Calculated properties

| compound | symmetry | theory | result |
|---|---|---|---|
| KCuScCl6 | C2 | r²SCAN+rVV10 shifted to the HSE06 gap | n at 589 nm along the indicatrix axis 41° from the crystallographic c axis 1.69; RI at 589 nm (vibration direction 46° from a) 1.80; refractive index for 589 nm light polarised parallel to the b-axis 1.83 |
| Ga<sub>2</sub>SrO<sub>4</sub> | P2<sub>1</sub>/c | r²SCAN shifted to the HSE06 gap | RI at 589 nm (vibration direction 9° from a) 1.76; refractive index for 589 nm light polarised parallel to the b-axis 1.78; refractive index at 589 nm nearly normal to the ab plane 1.78 |
| ZnLi<sub>10</sub>P<sub>4</sub>S<sub>16</sub> | P1 | r²SCAN shifted to the HSE06 gap | 589 nm refractive index along an indicatrix axis inclined at 49° to b 2.14; n at 589 nm along the indicatrix axis 44° from the crystallographic c axis 2.15; RI at 589 nm (vibration direction 39° from a) 2.16 |
| Ag2Ni2TeO6 | C2/m | r²SCAN+U shifted to the HSE06 gap | refractive index at 589 nm nearly normal to the bc plane 2.15; n at 589 nm along the indicatrix axis 7° from the crystallographic c axis 2.17; refractive index for 589 nm light polarised parallel to the b-axis 2.18 |